{"compound": "AlN", "space_group": "P63mc", "system": "Se_N at an (a+c)-type threading mixed dislocation, b = 1/3⟨11-23⟩, line direction [0001], slip plane (1-100), lowest-energy core found, one defect every 10.0 Å along the line", "method": "r2SCAN meta-GGA", "nearest-neighbour distance of Se in the bulk, charge state +1 [angstrom]": 2.28, "q_Löwdin(Se), bulk, defect charge +1 [e]": -0.15}
{"compound": "Si", "space_group": "Fd-3m", "system": "Se dopant on the Si lattice site at the Shockley partial with 90° between its line and Burgers vector, Burgers vector 1/6⟨112⟩, line along ⟨110⟩, glide plane (111), core structure: glide set, with the double-period reconstruction, one defect per 15.4 Å of line", "method": "r2SCAN meta-GGA", "nearest-neighbour distance of Se in the bulk, charge state +1 [angstrom]": 2.54, "q_Löwdin(Se), bulk, defect charge +1 [e]": 0.04, "m_Hirshfeld(Se) in the bulk, q = +1 [μB]": 0.05}